DFT results

Ag3SO4F (P-43m), at 16 GPa by HISS → theoretical smallest direct gap 4.864 eV
lithium lead bromide LiPbBr₃ (P2₁/m, #11) by SevenNet-0 (machine-learned potential) → shear modulus (Hill average) 2.58 GPa, Young's modulus (Hill average) 6.47 GPa, highest zone-centre vibration of the computed cell 321.7 cm⁻¹, Poisson's ratio (Hill average) 0.256, longitudinal speed of sound in a polycrystal 1.374 km/s, transverse speed of sound in a polycrystal 0.787 km/s